| Formula | Space group | System | Method | Energy relative to the unstrained structure [meV per atom] | σ (uniaxial, tension positive) [GPa] |
|---|---|---|---|---|---|
| distrontium nitride (Sr2N) | R-3m, rhombohedral | uniaxial strain ∥ [0001]: -0.5% | PET-OMAD-S (machine-learned potential) | 0.028 | -0.041 |